Calculated properties

amorphous InGaZnO_x (In/Ga/Zn molar ratio 2/2/1), O atom (bonded to 3 In and 1 Zn; 3.04 Å from the defect) at interstitial H (charge -1; as H on metal; nearest metals In at 1.9 Å, In at 2.0 Å, Ga at 2.6 Å, Ga at 3.1 Å and In at 3.1 Å) / r2SCAN meta-GGA (remark: such values missed their lab check; a learned potential made the glass; usually not the lowest form at this charge) / ¹⁷O QCC (C_Q) 2.06 MHz / η (EFG) 0.54